Relaxed structures from a DFT study of Mo substituting for Ti at the coincidence interface of C54 TiSi2(001) with Si-terminated 3C-SiC(111)

They can include metastable forms and reference structures, such as a clean host or a free molecule. Learned potentials proposed many of the starting structures, and made any amorphous part.

A periodic cell (C28MoSi70Ti20), relaxed in r2SCAN with the first 23 atoms held:
119
Lattice="7.1153 4.1324 0 -7.1577 4.1324 0 -0.29 -1.2874 25.1803" pbc="T T T"
Si -1.06 2.913 21.237
Si 0.956 5.28 21.221
Si -0.024 -0.039 21.256
Si 2.013 2.316 21.264
Si -4.133 3.515 21.3
Si 4.022 4.667 21.301
Si -2.12 5.855 21.264
C 3.356 1.147 21.791
C 0.277 1.771 21.862
C -2.76 2.281 21.937
C -5.852 2.922 21.937
C 5.426 3.492 21.93
C 2.333 4.121 21.936
C -0.731 4.649 21.858
Ti -1.344 1.059 23.666
Si -1.376 4.418 23.725
Si 1.046 -0.406 23.824
Si 0.933 2.021 23.757
Si 5.71 2.688 23.832
Si -3.173 2.805 23.844
Si 2.775 3.618 23.831
Ti 0.907 5.341 23.764
Ti 3.352 1.139 23.972
Ti 0.049 4.492 0.623
Si -2.337 3 0.74
Ti -4.619 4.468 0.746
Ti 4.735 4.511 0.734
Si 0.11 1.755 0.779
Si 2.469 5.961 0.759
Si -0.006 7.235 0.799
Si 2.38 3.074 0.892
Si -2.282 5.921 0.894
Ti 0.055 0.361 2.925
Si -2.281 1.739 2.913
Si 2.44 1.726 2.924
Si -4.777 3.107 2.919
Si -0.007 3.111 2.861
Si 4.774 3.136 2.92
Ti -2.347 4.461 2.906
Ti 2.397 4.525 2.927
Si 0.063 5.874 2.873
Si -1.177 1.032 5.023
Ti -3.526 2.442 5.036
Ti 1.213 2.429 5.023
Si 3.614 3.808 5.037
Si -1.119 3.851 5.023
Si -3.577 5.169 5.041
Ti -1.175 6.553 5.027
Si -5.874 3.809 5.063
Si 1.155 5.175 5.066
Ti -1.171 2.439 7.112
Si 6.024 3.84 7.137
Si 3.481 5.168 7.13
Si 1.172 1.018 7.168
Ti 3.579 2.439 7.186
Si -3.556 3.836 7.178
Si 1.228 3.817 7.162
Si -1.247 5.184 7.187
Ti 1.143 6.566 7.253
Si 0.008 1.732 9.227
Si -2.385 3.063 9.225
Mo 4.742 4.516 9.162
Ti 0.014 4.461 9.304
Si 2.433 5.849 9.318
Si 2.344 3.089 9.364
Ti -4.747 4.491 9.397
Si -2.367 5.96 9.374
Si -0.134 7.345 9.454
Si -2.399 1.621 11.334
Si 0.677 0.437 11.374
Si 3.011 1.953 11.428
Si 0.04 3.036 11.423
Ti -2.243 4.371 11.374
Si -4.427 2.974 11.493
Si 0.13 5.661 11.529
Ti 2.385 4.439 11.563
Ti 5.397 3.265 11.715
Si 0.086 -0.05 13.71
Si 2.068 2.279 13.678
Si -1.001 2.95 13.706
Si 4.099 4.728 13.668
Si -2.086 5.734 13.726
Si -4.087 3.485 13.77
Si 0.95 5.307 13.785
C 5.444 3.463 14.216
C 0.348 1.729 14.326
C 2.372 4.097 14.253
C -2.696 2.323 14.368
C -5.782 2.904 14.423
C -0.689 4.668 14.446
C -3.78 5.249 14.425
Si 0.335 1.722 16.232
Si -2.726 2.312 16.249
Si 5.421 3.484 16.186
Si 2.358 4.089 16.204
Si -5.799 2.906 16.282
Si -0.713 4.671 16.292
Si -3.778 5.259 16.279
C -1.369 1.117 16.835
C 3.722 2.917 16.832
C 1.684 0.545 16.892
C -4.43 1.712 16.86
C 0.664 3.492 16.855
C -2.415 4.079 16.892
C -0.39 6.454 16.869
Si -1.383 1.125 18.741
Si 3.71 2.913 18.745
Si 0.646 3.488 18.743
Si 1.682 0.549 18.773
Si -4.433 1.717 18.755
Si -2.429 4.084 18.769
Si -0.403 6.462 18.751
C -0.02 -0.038 19.375
C 2.003 2.335 19.365
C -1.068 2.896 19.352
C -4.124 3.475 19.391
C 4.042 4.67 19.393
C 0.971 5.269 19.358
C -2.085 5.867 19.366

A periodic cell (C28MoSi70Ti20), relaxed in r2SCAN with the first 23 atoms held:
119
Lattice="7.1153 4.1324 0 -7.1577 4.1324 0 -0.29 -1.2874 25.1803" pbc="T T T"
Si -1.06 2.913 21.237
Si 0.956 5.28 21.221
Si -0.024 -0.039 21.256
Si 2.013 2.316 21.264
Si -4.133 3.515 21.3
Si 4.022 4.667 21.301
Si -2.12 5.855 21.264
C 3.356 1.147 21.791
C 0.277 1.771 21.862
C -2.76 2.281 21.937
C -5.852 2.922 21.937
C 5.426 3.492 21.93
C 2.333 4.121 21.936
C -0.731 4.649 21.858
Ti -1.344 1.059 23.666
Si -1.376 4.418 23.725
Si 1.046 -0.406 23.824
Si 0.933 2.021 23.757
Si 5.71 2.688 23.832
Si -3.173 2.805 23.844
Si 2.775 3.618 23.831
Ti 0.907 5.341 23.764
Ti 3.352 1.139 23.972
Ti 0.073 4.501 0.621
Si -2.314 3.008 0.744
Ti -4.6 4.472 0.745
Ti 4.757 4.515 0.745
Si 0.131 1.761 0.776
Si 2.492 5.969 0.756
Si 0.016 7.237 0.801
Si 2.403 3.079 0.895
Si -2.261 5.923 0.894
Ti 0.119 0.365 2.917
Si -2.214 1.746 2.918
Si 2.507 1.729 2.923
Si -4.704 3.108 2.92
Si 0.056 3.116 2.859
Si 4.842 3.135 2.93
Ti -2.283 4.466 2.915
Ti 2.465 4.528 2.928
Si 0.126 5.877 2.869
Si -1.098 1.026 5.023
Ti -3.45 2.449 5.045
Ti 1.289 2.436 5.024
Si -5.798 3.818 5.04
Si -1.036 3.856 5.026
Ti -1.086 6.561 5.037
Si 3.696 3.818 5.05
Si -3.5 5.184 5.054
Si 1.244 5.188 5.057
Si 1.312 1.019 7.147
Ti -1.081 2.441 7.109
Si 1.387 3.832 7.143
Si 3.652 5.177 7.147
Ti 3.701 2.446 7.213
Si 6.108 3.827 7.154
Si -3.436 3.857 7.186
Si -1.177 5.176 7.198
Ti 1.284 6.572 7.226
Si 0.214 1.868 9.126
Mo 0.164 4.488 9.245
Ti 4.897 4.513 9.249
Si -2.254 3.074 9.252
Si 2.539 5.834 9.321
Si 2.471 3.115 9.364
Ti -4.668 4.494 9.415
Si -2.236 5.957 9.419
Si -0.032 7.183 9.423
Si 0.414 0.615 11.137
Si -2.413 1.654 11.41
Si 3.054 1.988 11.448
Si 0.093 3.148 11.396
Ti -2.229 4.356 11.393
Si -4.402 2.963 11.504
Si 0.066 5.663 11.49
Ti 2.394 4.457 11.598
Ti 5.395 3.318 11.781
Si 0.004 -0.05 13.694
Si 2.033 2.292 13.663
Si -1.086 2.955 13.684
Si 4.063 4.738 13.709
Si -2.137 5.742 13.734
Si -4.142 3.482 13.78
Si 0.911 5.307 13.768
C 0.298 1.737 14.279
C 5.385 3.465 14.253
C 2.328 4.106 14.256
C -2.753 2.332 14.402
C -5.843 2.913 14.405
C -0.73 4.672 14.429
C -3.827 5.251 14.424
Si 0.299 1.728 16.21
Si 5.385 3.488 16.196
Si 2.325 4.096 16.206
Si -2.763 2.32 16.265
Si -5.839 2.913 16.272
Si -0.745 4.676 16.283
Si -3.812 5.266 16.279
C -1.397 1.124 16.835
C 3.688 2.922 16.838
C 0.632 3.495 16.845
C 1.649 0.551 16.881
C -4.468 1.72 16.862
C -2.445 4.088 16.894
C -0.422 6.456 16.869
Si -1.399 1.128 18.74
Si 3.691 2.916 18.747
Si 0.626 3.489 18.738
Si 1.661 0.553 18.767
Si -4.455 1.722 18.755
Si -2.447 4.09 18.77
Si -0.42 6.463 18.751
C -0.035 -0.036 19.375
C 1.986 2.337 19.364
C -1.084 2.9 19.352
C -4.141 3.479 19.389
C 4.026 4.674 19.391
C 0.954 5.27 19.358
C -2.1 5.871 19.368

A periodic cell (C28MoSi70Ti20), relaxed in r2SCAN with the first 23 atoms held:
119
Lattice="7.1153 4.1324 0 -7.1577 4.1324 0 -0.29 -1.2874 25.1803" pbc="T T T"
Si -1.06 2.913 21.237
Si 0.956 5.28 21.221
Si -0.024 -0.039 21.256
Si 2.013 2.316 21.264
Si -4.133 3.515 21.3
Si 4.022 4.667 21.301
Si -2.12 5.855 21.264
C 3.356 1.147 21.791
C 0.277 1.771 21.862
C -2.76 2.281 21.937
C -5.852 2.922 21.937
C 5.426 3.492 21.93
C 2.333 4.121 21.936
C -0.731 4.649 21.858
Ti -1.344 1.059 23.666
Si -1.376 4.418 23.725
Si 1.046 -0.406 23.824
Si 0.933 2.021 23.757
Si 5.71 2.688 23.832
Si -3.173 2.805 23.844
Si 2.775 3.618 23.831
Ti 0.907 5.341 23.764
Ti 3.352 1.139 23.972
Ti 0.071 4.501 0.623
Si -2.315 3.007 0.744
Ti -4.6 4.473 0.745
Ti 4.755 4.517 0.74
Si 0.13 1.759 0.776
Si 2.49 5.969 0.757
Si 0.015 7.239 0.802
Si 2.401 3.079 0.894
Si -2.262 5.928 0.893
Ti 0.115 0.366 2.923
Si -2.219 1.746 2.918
Si 2.503 1.73 2.923
Si -4.709 3.11 2.922
Si 0.053 3.117 2.861
Si 4.835 3.139 2.927
Ti -2.287 4.467 2.908
Ti 2.46 4.529 2.925
Si 0.122 5.878 2.872
Si -1.102 1.035 5.029
Ti 1.288 2.441 5.022
Ti -3.454 2.45 5.047
Si 3.686 3.825 5.05
Si -1.042 3.857 5.022
Si -3.501 5.185 5.049
Ti -1.096 6.563 5.035
Si -5.805 3.812 5.051
Si 1.24 5.184 5.06
Si 1.292 1.014 7.145
Ti -1.078 2.442 7.115
Si 1.343 3.829 7.146
Ti 3.697 2.447 7.2
Si 6.106 3.842 7.16
Si -3.449 3.857 7.192
Si -1.157 5.172 7.18
Si 3.636 5.179 7.153
Ti 1.261 6.57 7.236
Si 0.227 1.896 9.148
Si -2.292 3.032 9.25
Ti 4.86 4.505 9.244
Ti 0.155 4.517 9.279
Si 2.554 5.868 9.344
Si 2.471 3.105 9.374
Ti -4.675 4.509 9.397
Si -2.22 5.962 9.39
Si -0.048 7.22 9.424
Si 0.472 0.593 11.172
Mo -2.18 4.383 11.326
Si -2.456 1.681 11.369
Si 3.126 1.964 11.447
Si 0.111 3.123 11.383
Si -4.417 3.055 11.523
Si 0.09 5.668 11.538
Ti 2.405 4.438 11.624
Ti 5.442 3.36 11.76
Si 0.008 -0.052 13.714
Si 2.028 2.3 13.668
Si -1.096 2.983 13.671
Si 4.074 4.731 13.708
Si -2.139 5.677 13.681
Si -4.16 3.484 13.789
Si 0.906 5.319 13.794
C 5.387 3.443 14.232
C 0.292 1.743 14.282
C 2.333 4.113 14.254
C -2.754 2.336 14.389
C -5.845 2.916 14.433
C -0.725 4.671 14.448
C -3.832 5.249 14.417
Si 0.299 1.729 16.21
Si 5.386 3.477 16.186
Si 2.327 4.096 16.208
Si -2.761 2.32 16.258
Si -5.839 2.915 16.287
Si -0.742 4.676 16.291
Si -3.813 5.266 16.273
C -1.398 1.119 16.828
C 3.688 2.92 16.836
C 0.635 3.494 16.85
C 1.65 0.553 16.887
C -4.463 1.719 16.864
C -2.445 4.087 16.893
C -0.422 6.455 16.877
Si -1.399 1.126 18.736
Si 3.692 2.915 18.746
Si 0.628 3.488 18.74
Si 1.662 0.554 18.77
Si -4.452 1.721 18.756
Si -2.447 4.089 18.769
Si -0.421 6.463 18.755
C -0.035 -0.036 19.376
C 1.988 2.337 19.366
C -1.084 2.898 19.351
C -4.141 3.478 19.39
C 4.027 4.672 19.392
C 0.955 5.27 19.359
C -2.101 5.87 19.369

A periodic cell (C28MoSi70Ti20), relaxed in r2SCAN with the first 23 atoms held:
119
Lattice="7.1153 4.1324 0 -7.1577 4.1324 0 -0.29 -1.2874 25.1803" pbc="T T T"
Si -1.06 2.913 21.237
Si 0.956 5.28 21.221
Si -0.024 -0.039 21.256
Si 2.013 2.316 21.264
Si -4.133 3.515 21.3
Si 4.022 4.667 21.301
Si -2.12 5.855 21.264
C 3.356 1.147 21.791
C 0.277 1.771 21.862
C -2.76 2.281 21.937
C -5.852 2.922 21.937
C 5.426 3.492 21.93
C 2.333 4.121 21.936
C -0.731 4.649 21.858
Ti -1.344 1.059 23.666
Si -1.376 4.418 23.725
Si 1.046 -0.406 23.824
Si 0.933 2.021 23.757
Si 5.71 2.688 23.832
Si -3.173 2.805 23.844
Si 2.775 3.618 23.831
Ti 0.907 5.341 23.764
Ti 3.352 1.139 23.972
Ti 0.056 4.489 0.624
Si -2.33 2.999 0.742
Ti -4.613 4.465 0.744
Ti 4.742 4.508 0.741
Si 0.118 1.75 0.78
Si 2.477 5.962 0.758
Si 0.001 7.232 0.8
Si 2.387 3.068 0.892
Si -2.275 5.917 0.895
Ti 0.078 0.355 2.926
Si -2.257 1.739 2.922
Si 2.466 1.722 2.922
Si -4.745 3.096 2.915
Si 0.015 3.104 2.863
Si 4.797 3.129 2.926
Ti -2.323 4.457 2.913
Ti 2.423 4.518 2.92
Si 0.086 5.867 2.872
Si -1.155 1.018 5.033
Ti 1.245 2.419 5.028
Si -5.844 3.791 5.047
Si -1.087 3.836 5.031
Si 3.641 3.81 5.042
Si 1.191 5.158 5.049
Ti -1.143 6.544 5.03
Ti -3.507 2.434 5.05
Si -3.553 5.168 5.051
Ti -1.135 2.421 7.133
Si 3.582 5.175 7.145
Si 1.2 0.979 7.155
Ti 3.638 2.432 7.203
Si -3.488 3.841 7.203
Si 1.267 3.8 7.151
Si 6.051 3.82 7.151
Si -1.222 5.155 7.172
Ti 1.185 6.543 7.226
Si 0.148 1.828 9.171
Ti 4.782 4.468 9.229
Si -2.33 3.031 9.258
Ti 0.065 4.471 9.289
Si 2.464 5.837 9.317
Si 2.384 3.087 9.362
Mo -4.746 4.476 9.406
Si -2.328 5.921 9.396
Si -0.1 7.225 9.434
Si 0.472 0.562 11.24
Si -2.471 1.634 11.356
Si 3.061 1.96 11.424
Si 0.072 3.08 11.411
Ti -2.235 4.343 11.393
Si -4.452 2.989 11.496
Si 0.11 5.672 11.515
Ti 2.375 4.441 11.585
Ti 5.386 3.289 11.738
Si 0.044 -0.041 13.704
Si 2.055 2.286 13.667
Si -1.028 2.958 13.7
Si 4.077 4.736 13.689
Si -2.1 5.745 13.729
Si -4.116 3.503 13.77
Si 0.935 5.316 13.775
C 5.416 3.473 14.237
C 0.329 1.736 14.309
C 2.351 4.104 14.255
C -2.722 2.338 14.372
C -5.81 2.92 14.41
C -0.702 4.676 14.441
C -3.794 5.261 14.425
Si 0.321 1.729 16.224
Si 5.404 3.491 16.193
Si 2.342 4.096 16.204
Si -2.743 2.323 16.252
Si -5.817 2.917 16.276
Si -0.725 4.678 16.29
Si -3.79 5.269 16.28
C -1.381 1.126 16.833
C 3.707 2.925 16.837
C 1.67 0.552 16.887
C -4.447 1.721 16.856
C 0.651 3.497 16.852
C -2.427 4.088 16.892
C -0.403 6.46 16.869
Si -1.39 1.13 18.74
Si 3.702 2.918 18.747
Si 0.638 3.491 18.742
Si 1.674 0.554 18.771
Si -4.442 1.723 18.753
Si -2.437 4.089 18.769
Si -0.41 6.465 18.752
C -0.027 -0.034 19.374
C 1.996 2.338 19.365
C -1.075 2.9 19.352
C -4.131 3.479 19.389
C 4.035 4.675 19.391
C 0.964 5.272 19.357
C -2.091 5.871 19.366

A periodic cell (C28MoSi70Ti20), relaxed in r2SCAN with the first 23 atoms held:
119
Lattice="7.1153 4.1324 0 -7.1577 4.1324 0 -0.29 -1.2874 25.1803" pbc="T T T"
Si -1.06 2.913 21.237
Si 0.956 5.28 21.221
Si -0.024 -0.039 21.256
Si 2.013 2.316 21.264
Si -4.133 3.515 21.3
Si 4.022 4.667 21.301
Si -2.12 5.855 21.264
C 3.356 1.147 21.791
C 0.277 1.771 21.862
C -2.76 2.281 21.937
C -5.852 2.922 21.937
C 5.426 3.492 21.93
C 2.333 4.121 21.936
C -0.731 4.649 21.858
Ti -1.344 1.059 23.666
Si -1.376 4.418 23.725
Si 1.046 -0.406 23.824
Si 0.933 2.021 23.757
Si 5.71 2.688 23.832
Si -3.173 2.805 23.844
Si 2.775 3.618 23.831
Ti 0.907 5.341 23.764
Ti 3.352 1.139 23.972
Ti 0.077 4.528 0.618
Si -2.308 3.034 0.74
Ti -4.595 4.5 0.737
Ti 4.757 4.544 0.732
Si 2.493 5.996 0.748
Si 0.13 1.788 0.769
Si 0.019 7.269 0.794
Si 2.403 3.103 0.887
Si -2.26 5.953 0.887
Ti 0.094 0.405 2.909
Si -2.236 1.782 2.907
Si 2.483 1.766 2.911
Si -4.728 3.15 2.906
Si 0.034 3.155 2.851
Si 4.816 3.178 2.914
Ti -2.305 4.505 2.901
Ti 2.44 4.567 2.908
Si 0.101 5.915 2.86
Si -1.112 1.107 5.016
Ti -3.469 2.52 5.027
Ti 1.277 2.507 5.011
Si -5.818 3.889 5.026
Si -1.057 3.927 5.013
Si 3.669 3.893 5.023
Si -3.51 5.252 5.034
Si 1.236 5.25 5.037
Ti -1.109 6.634 5.015
Si 1.268 1.089 7.137
Ti -1.1 2.522 7.099
Si 1.302 3.904 7.131
Si 6.076 3.924 7.135
Si 3.625 5.261 7.121
Ti 3.67 2.527 7.165
Si -3.471 3.935 7.17
Si -1.19 5.262 7.159
Ti 1.221 6.659 7.186
Si 0.192 1.954 9.141
Si -2.279 3.156 9.236
Ti 0.098 4.591 9.247
Ti 4.826 4.586 9.213
Si 2.522 6.027 9.237
Si 2.433 3.183 9.298
Ti -4.674 4.615 9.389
Si -2.292 6.035 9.374
Si -0.102 7.302 9.39
Si 0.496 0.649 11.169
Mo 2.408 4.687 11.265
Si -2.404 1.745 11.377
Si 0.175 3.226 11.388
Ti -2.195 4.467 11.366
Si 2.93 2.142 11.504
Si -4.402 3.121 11.479
Si 0.143 5.772 11.496
Ti 5.404 3.361 11.753
Si 0.023 -0.092 13.708
Si 2.073 2.233 13.739
Si -1.048 2.894 13.677
Si 3.991 4.693 13.671
Si -2.105 5.73 13.738
Si -4.13 3.462 13.797
Si 0.977 5.221 13.77
C 5.385 3.45 14.23
C 0.32 1.683 14.311
C -2.745 2.289 14.374
C -5.822 2.859 14.404
C 2.341 4.026 14.37
C -0.705 4.626 14.411
C -3.782 5.202 14.457
Si 0.31 1.694 16.228
Si 5.389 3.465 16.194
Si -2.753 2.286 16.255
Si -5.823 2.876 16.273
Si 2.337 4.05 16.258
Si -0.729 4.64 16.276
Si -3.785 5.228 16.299
C -1.391 1.095 16.84
C 1.664 0.518 16.887
C -4.453 1.69 16.876
C 3.709 2.884 16.866
C 0.635 3.462 16.869
C -2.425 4.05 16.901
C -0.413 6.428 16.86
Si -1.395 1.11 18.743
Si 0.628 3.47 18.75
Si -0.414 6.445 18.747
Si 1.669 0.534 18.771
Si -4.445 1.707 18.761
Si 3.704 2.894 18.759
Si -2.435 4.067 18.774
C -0.03 -0.052 19.375
C 1.992 2.321 19.369
C -1.079 2.88 19.361
C -4.133 3.465 19.395
C 4.032 4.657 19.399
C 0.96 5.256 19.36
C -2.09 5.851 19.374

A periodic cell (C28MoSi70Ti20), relaxed in r2SCAN with the first 23 atoms held:
119
Lattice="7.1153 4.1324 0 -7.1577 4.1324 0 -0.29 -1.2874 25.1803" pbc="T T T"
Si -1.06 2.913 21.237
Si 0.956 5.28 21.221
Si -0.024 -0.039 21.256
Si 2.013 2.316 21.264
Si -4.133 3.515 21.3
Si 4.022 4.667 21.301
Si -2.12 5.855 21.264
C 3.356 1.147 21.791
C 0.277 1.771 21.862
C -2.76 2.281 21.937
C -5.852 2.922 21.937
C 5.426 3.492 21.93
C 2.333 4.121 21.936
C -0.731 4.649 21.858
Ti -1.344 1.059 23.666
Si -1.376 4.418 23.725
Si 1.046 -0.406 23.824
Si 0.933 2.021 23.757
Si 5.71 2.688 23.832
Si -3.173 2.805 23.844
Si 2.775 3.618 23.831
Ti 0.907 5.341 23.764
Ti 3.352 1.139 23.972
Ti 0.069 4.487 0.622
Si -2.316 2.998 0.742
Ti -4.602 4.46 0.742
Ti 4.753 4.503 0.743
Si 0.128 1.747 0.775
Si 2.488 5.959 0.756
Si 0.014 7.225 0.8
Si 2.4 3.062 0.893
Si -2.263 5.912 0.892
Ti 0.124 0.349 2.918
Si -2.212 1.731 2.918
Si 2.515 1.712 2.923
Si -4.699 3.091 2.921
Si 0.062 3.095 2.859
Si 4.842 3.118 2.927
Ti -2.277 4.45 2.911
Ti 2.474 4.509 2.919
Si 0.133 5.858 2.865
Si -1.101 0.999 5.025
Ti 1.29 2.398 5.027
Si -5.805 3.786 5.039
Si -1.04 3.824 5.028
Si 1.248 5.144 5.039
Ti -1.089 6.532 5.025
Ti -3.451 2.412 5.053
Si 3.692 3.785 5.051
Si -3.49 5.154 5.057
Ti -1.066 2.401 7.115
Si 1.354 3.8 7.13
Si 6.132 3.804 7.143
Si 1.323 0.969 7.164
Ti 3.713 2.413 7.217
Si -3.423 3.821 7.196
Si -1.132 5.137 7.161
Si 3.67 5.133 7.162
Ti 1.311 6.523 7.187
Si 0.219 1.858 9.162
Si -2.246 3.022 9.248
Ti 4.912 4.447 9.269
Ti 0.151 4.475 9.27
Si 2.553 5.794 9.319
Si -0.003 7.121 9.308
Si 2.426 3.085 9.352
Ti -4.642 4.474 9.415
Si -2.188 5.924 9.435
Si 0.367 0.504 11.095
Si -2.477 1.644 11.369
Si 3.138 2.036 11.408
Si 0.062 3.118 11.409
Ti -2.266 4.316 11.381
Si 0.006 5.699 11.446
Si -4.466 2.964 11.498
Ti 2.334 4.442 11.625
Mo 5.408 3.356 11.9
Si 2.016 2.321 13.64
Si -0.04 -0.043 13.725
Si -1.066 2.971 13.688
Si 4.046 4.742 13.723
Si -4.155 3.501 13.765
Si 0.893 5.333 13.751
Si -2.136 5.801 13.773
C 0.295 1.745 14.286
C 5.359 3.497 14.33
C 2.311 4.128 14.254
C -2.753 2.348 14.376
C -5.858 2.934 14.401
C -0.744 4.695 14.425
C -3.836 5.274 14.401
Si 0.297 1.738 16.214
Si 5.375 3.507 16.229
Si 2.316 4.11 16.204
Si -2.765 2.333 16.255
Si -5.846 2.926 16.27
Si -0.751 4.691 16.283
Si -3.819 5.282 16.27
C -1.402 1.143 16.844
C 3.676 2.933 16.845
C 0.626 3.508 16.843
C 1.646 0.562 16.879
C -4.471 1.733 16.854
C -2.452 4.101 16.885
C -0.426 6.468 16.875
Si -1.402 1.14 18.745
Si 0.623 3.497 18.739
Si 1.659 0.56 18.767
Si -4.456 1.73 18.752
Si 3.684 2.922 18.751
Si -2.451 4.098 18.767
Si -0.421 6.469 18.755
C -0.038 -0.029 19.374
C 1.981 2.343 19.365
C -1.087 2.909 19.352
C -4.143 3.485 19.387
C 4.023 4.68 19.39
C 0.954 5.276 19.357
C -2.103 5.877 19.366

A slab (C28MoSi70Ti20, net moment 0.6 μB), relaxed in r2SCAN with the first 23 atoms held:
119
Lattice="7.1153 4.1324 0 -7.1577 4.1324 0 0 0 36.32" pbc="T T F"
Si 2.013 2.316 14.02
Si -1.06 2.913 13.993
Si 0.956 5.28 13.977
Si -2.12 5.855 14.02
Si -0.066 8.226 14.012
Si -4.133 3.515 14.056
Si 4.022 4.667 14.057
C -3.802 5.279 14.547
C 0.277 1.771 14.618
C -0.731 4.649 14.614
C -2.76 2.281 14.693
C 5.426 3.492 14.686
C 2.333 4.121 14.692
C 1.263 7.054 14.693
Ti -1.344 1.059 16.422
Si 0.933 2.021 16.514
Si -1.376 4.418 16.481
Ti 0.907 5.341 16.52
Si -3.173 2.805 16.6
Si 2.775 3.618 16.587
Si -6.112 3.726 16.58
Si -1.448 6.82 16.588
Ti -3.806 5.271 16.728
Si 2.006 2.318 6.502
Si -1.057 2.916 6.504
Si -4.112 3.499 6.5
Si 4.035 4.677 6.501
Si 0.969 5.273 6.504
Si -2.089 5.854 6.5
Si -0.063 8.226 6.503
C 0.304 1.733 7.103
C -2.753 2.316 7.102
C 5.397 3.494 7.097
C 2.332 4.092 7.099
C -0.728 4.682 7.11
C -3.79 5.271 7.101
C 1.302 7.046 7.101
Si 0.304 1.729 9.001
Si -2.756 2.318 8.999
Si 5.394 3.498 8.995
Si 2.331 4.09 8.997
Si -0.733 4.682 9.002
Si -3.791 5.273 8.999
Si 1.302 7.044 9
C -1.395 1.134 9.616
C 3.695 2.912 9.617
C 0.629 3.503 9.614
C -2.433 4.091 9.619
C -5.487 4.682 9.621
C 2.664 5.857 9.62
C -0.396 6.454 9.614
Si -1.398 1.135 11.506
Si 3.695 2.909 11.511
Si 0.625 3.494 11.5
Si -2.439 4.093 11.512
Si -5.484 4.684 11.516
Si 2.671 5.859 11.511
Si -0.405 6.46 11.501
C 1.986 2.336 12.121
C -1.083 2.905 12.113
C -4.131 3.482 12.143
C 0.964 5.272 12.117
C -2.089 5.87 12.121
C -0.07 8.229 12.126
C 4.029 4.672 12.152
Ti -0.23 3.203 18.556
Si -0.166 0.468 18.716
Si -2.612 1.713 18.679
Ti -4.9 3.178 18.684
Ti 4.455 3.22 18.681
Si 2.185 4.674 18.693
Si -0.289 5.94 18.738
Si 2.1 1.778 18.828
Si -2.561 4.63 18.831
Si -0.264 1.814 20.799
Si -0.193 4.581 20.805
Ti -2.598 3.167 20.851
Ti 2.148 3.231 20.856
Si -4.971 4.565 20.863
Si 4.582 4.585 20.863
Si 2.092 5.943 20.858
Si -2.633 5.969 20.867
Ti -0.245 7.336 20.858
Ti 0.965 1.134 22.967
Si -1.36 2.544 22.977
Si 3.367 2.519 22.974
Si -3.825 3.87 22.985
Si 0.916 3.872 22.977
Si 5.688 3.863 22.974
Ti -1.413 5.258 22.976
Ti 3.336 5.274 22.99
Si 0.99 6.659 22.971
Ti -1.418 1.13 25.085
Si -3.766 2.549 25.131
Si 1.033 2.543 25.083
Si -6.199 3.854 25.1
Si -1.514 3.857 25.128
Si 3.324 3.861 25.082
Ti -3.788 5.272 25.112
Ti 0.933 5.271 25.117
Si -1.381 6.645 25.119
Si -0.106 0.596 27.144
Si -2.588 1.774 27.248
Si 2.135 1.789 27.228
Mo -0.208 3.179 27.2
Ti 4.524 3.176 27.223
Si 2.126 4.532 27.191
Ti -4.993 3.195 27.34
Si -2.621 4.612 27.321
Si -0.359 5.823 27.311
Si 0.043 7.512 29.068
Si -4.304 4.898 29.327
Si 2.357 5.688 29.256
Ti -2.535 3.043 29.362
Ti 2.181 3.2 29.35
Si -0.164 1.874 29.459
Si 4.589 4.517 29.512
Ti -2.017 6.062 29.53
Si -0.159 4.259 29.644
